r²SCAN shifted to the HSE06 gap gives Ga2GeV12S24 (No. 44) a theoretical blueshift of the absorption onset from the bandgap of 0.16 eV, an optical absorption edge at 10 μm⁻¹ (direct transitions only) of 1.50 eV, a direct optical absorption coefficient α at λ = 589 nm of 13 per μm and an ideal solar cell efficiency for a 0.5 μm thick absorber with direct absorption only of 27.7 %.
r²SCAN shifted to the HSE06 gap predicts that Ca3Rh(CN)3 (No. 176) has a theoretical blueshift of the absorption onset from the bandgap of 0.83 eV, an optical absorption edge at 10 μm⁻¹ (direct transitions only) of 2.25 eV, a direct optical absorption coefficient α at λ = 589 nm of 0.98 per μm and an ideal solar cell efficiency for a 0.5 μm thick absorber with direct absorption only of 16.2 %.
r²SCAN+rVV10 shifted to the HSE06 gap gives Tl3USn2S6 (No. 12) a theoretical blueshift of the absorption onset from the bandgap of 0.16 eV, an optical absorption edge at 10 μm⁻¹ (direct transitions only) of 2.33 eV, a direct optical absorption coefficient α at λ = 589 nm of 8.0 per μm and an ideal solar cell efficiency for a 0.5 μm thick absorber with direct absorption only of 24.7 %.
r²SCAN+rVV10 shifted to the HSE06 gap predicts that TlAgPaTe3 (No. 63) has a theoretical blueshift of the absorption onset from the bandgap of 0.19 eV, an optical absorption edge at 10 μm⁻¹ (direct transitions only) of 3.14 eV, a direct optical absorption coefficient α at λ = 589 nm of 1.2 per μm and an ideal solar cell efficiency for a 0.5 μm thick absorber with direct absorption only of 16.7 %.
r²SCAN+rVV10 shifted to the HSE06 gap predicts that CdZn2Se3 (No. 9) has a theoretical blueshift of the absorption onset from the bandgap of 0.03 eV, an optical absorption edge at 10 μm⁻¹ (direct transitions only) of 3.39 eV, a direct optical absorption coefficient α at λ = 589 nm of 0.99 per μm and an ideal solar cell efficiency for a 0.5 μm thick absorber with direct absorption only of 19.9 %.
r²SCAN shifted to the HSE06 gap predicts that V2Co2GaSb (No. 122) has a theoretical blueshift of the absorption onset from the bandgap of 0.39 eV, an optical absorption edge at 10 μm⁻¹ (direct transitions only) of 2.00 eV, a direct optical absorption coefficient α at λ = 589 nm of 34 per μm and an ideal solar cell efficiency for a 0.5 μm thick absorber with direct absorption only of 21.0 %.
r²SCAN+rVV10 shifted to the HSE06 gap predicts that RbCuAuBr6 (P1) has a theoretical blueshift of the absorption onset from the bandgap of 0.17 eV, an optical absorption edge at 10 μm⁻¹ (direct transitions only) of 2.19 eV and an ideal solar cell efficiency for a 0.5 μm thick absorber with direct absorption only of 19.6 %.
r²SCAN+rVV10 shifted to the HSE06 gap predicts that Cs2BaPb2S4 (No. 12) has a theoretical blueshift of the absorption onset from the bandgap of 0.22 eV, an optical absorption edge at 10 μm⁻¹ (direct transitions only) of 3.07 eV, a direct optical absorption coefficient α at λ = 589 nm of 0.82 per μm and an ideal solar cell efficiency for a 0.5 μm thick absorber with direct absorption only of 17.8 %.
r²SCAN shifted to the HSE06 gap with spin–orbit coupling gives CsBi2CuS4 (No. 36) a theoretical blueshift of the absorption onset from the bandgap of 0.04 eV, an optical absorption edge at 10 μm⁻¹ (direct transitions only) of 1.70 eV, a direct optical absorption coefficient α at λ = 589 nm of 22 per μm and an ideal solar cell efficiency for a 0.5 μm thick absorber with direct absorption only of 25.4 %.
r²SCAN+rVV10 shifted to the HSE06 gap predicts that CsGaTe2 (C2/c) has a theoretical blueshift of the absorption onset from the bandgap of 0.18 eV, an optical absorption edge at 10 μm⁻¹ (direct transitions only) of 2.91 eV, a direct optical absorption coefficient α at λ = 589 nm of 0.00 per μm and an ideal solar cell efficiency for a 0.5 μm thick absorber with direct absorption only of 12.2 %.
r²SCAN+rVV10 shifted to the HSE06 gap gives AlSiTe (No. 166) a theoretical blueshift of the absorption onset from the bandgap of 1.19 eV, an optical absorption edge at 10 μm⁻¹ (direct transitions only) of 3.04 eV, a direct optical absorption coefficient α at λ = 589 nm of 0.00 per μm and an ideal solar cell efficiency for a 0.5 μm thick absorber with direct absorption only of 4.7 %.
r²SCAN shifted to the HSE06 gap predicts that Bi2MgMnS4Cl2 (No. 12) has a theoretical blueshift of the absorption onset from the bandgap of 0.23 eV, an optical absorption edge at 10 μm⁻¹ (direct transitions only) of 3.18 eV, a direct optical absorption coefficient α at λ = 589 nm of 0.00 per μm and an ideal solar cell efficiency for a 0.5 μm thick absorber with direct absorption only of 8.3 %.
r²SCAN shifted to the HSE06 gap with spin–orbit coupling predicts that BaAu2SiTe4 (I222) has a theoretical blueshift of the absorption onset from the bandgap of 1.13 eV, an optical absorption edge at 10 μm⁻¹ (direct transitions only) of 2.24 eV, a direct optical absorption coefficient α at λ = 589 nm of 6.3 per μm and an ideal solar cell efficiency for a 0.5 μm thick absorber with direct absorption only of 7.5 %.
r²SCAN+rVV10 shifted to the HSE06 gap predicts that NdTbBr5 (No. 11) (remark: 4f levels left out) has a theoretical blueshift of the absorption onset from the bandgap of 0.20 eV, an optical absorption edge at 10 μm⁻¹ (direct transitions only) of 1.75 eV, a direct optical absorption coefficient α at λ = 589 nm of 7.3 per μm and an ideal solar cell efficiency for a 0.5 μm thick absorber with direct absorption only of 23.5 %.
r²SCAN shifted to the HSE06 gap with spin–orbit coupling predicts that BiInSe3 (No. 160) has a theoretical blueshift of the absorption onset from the bandgap of 0.07 eV, an optical absorption edge at 10 μm⁻¹ (direct transitions only) of 1.82 eV, a direct optical absorption coefficient α at λ = 589 nm of 32 per μm and an ideal solar cell efficiency for a 0.5 μm thick absorber with direct absorption only of 20.8 %.
r²SCAN shifted to the HSE06 gap gives SrAuTeO6 (C2) a theoretical blueshift of the absorption onset from the bandgap of 0.09 eV, an optical absorption edge at 10 μm⁻¹ (direct transitions only) of 2.09 eV and an ideal solar cell efficiency for a 0.5 μm thick absorber with direct absorption only of 11.6 %.
r²SCAN shifted to the HSE06 gap gives La3MnWO6S3 (No. 176) a theoretical blueshift of the absorption onset from the bandgap of 0.02 eV, an optical absorption edge at 10 μm⁻¹ (direct transitions only) of 0.85 eV, a direct optical absorption coefficient α at λ = 589 nm of 10 per μm and an ideal solar cell efficiency for a 0.5 μm thick absorber with direct absorption only of 13.9 %.
r²SCAN+rVV10 shifted to the HSE06 gap predicts that RbKCuCl4 (P21/m) has a theoretical blueshift of the absorption onset from the bandgap of 0.01 eV, an optical absorption edge at 10 μm⁻¹ (direct transitions only) of 3.21 eV, a direct optical absorption coefficient α at λ = 589 nm of 0.00 per μm and an ideal solar cell efficiency for a 0.5 μm thick absorber with direct absorption only of 12.1 %.
r²SCAN+rVV10 shifted to the HSE06 gap predicts that K4CuAuSb2 (No. 12) has a theoretical blueshift of the absorption onset from the bandgap of 0.44 eV, an optical absorption edge at 10 μm⁻¹ (direct transitions only) of 2.38 eV, a direct optical absorption coefficient α at λ = 589 nm of 1.3 per μm and an ideal solar cell efficiency for a 0.5 μm thick absorber with direct absorption only of 17.5 %.
r²SCAN+rVV10 shifted to the HSE06 gap gives Ba3As2S8 (No. 164) a theoretical blueshift of the absorption onset from the bandgap of 0.50 eV, an optical absorption edge at 10 μm⁻¹ (direct transitions only) of 3.93 eV, a direct optical absorption coefficient α at λ = 589 nm of 0.00 per μm and an ideal solar cell efficiency for a 0.5 μm thick absorber with direct absorption only of 7.1 %.
r²SCAN shifted to the HSE06 gap predicts that CeCuS2 (No. 14) has a theoretical blueshift of the absorption onset from the bandgap of 0.01 eV, an optical absorption edge at 10 μm⁻¹ (direct transitions only) of 2.28 eV, a direct optical absorption coefficient α at λ = 589 nm of 1.1 per μm and an ideal solar cell efficiency for a 0.5 μm thick absorber with direct absorption only of 19.8 %.
r²SCAN shifted to the HSE06 gap with spin–orbit coupling gives Pb2HgI4 (No. 166) a theoretical blueshift of the absorption onset from the bandgap of 0.08 eV, an optical absorption edge at 10 μm⁻¹ (direct transitions only) of 2.59 eV, a direct optical absorption coefficient α at λ = 589 nm of 2.5 per μm and an ideal solar cell efficiency for a 0.5 μm thick absorber with direct absorption only of 25.7 %.
r²SCAN+rVV10 shifted to the HSE06 gap gives Cs3Br3F (C2/m) a theoretical blueshift of the absorption onset from the bandgap of 0.06 eV, an optical absorption edge at 10 μm⁻¹ (direct transitions only) of 2.40 eV, a direct optical absorption coefficient α at λ = 589 nm of 0.00 per μm and an ideal solar cell efficiency for a 0.5 μm thick absorber with direct absorption only of 13.8 %.
r²SCAN shifted to the HSE06 gap gives LaO2 (No. 2) a theoretical blueshift of the absorption onset from the bandgap of 0.21 eV, an optical absorption edge at 10 μm⁻¹ (direct transitions only) of 2.75 eV, a direct optical absorption coefficient α at λ = 589 nm of 0.00 per μm and an ideal solar cell efficiency for a 0.5 μm thick absorber with direct absorption only of 11.5 %.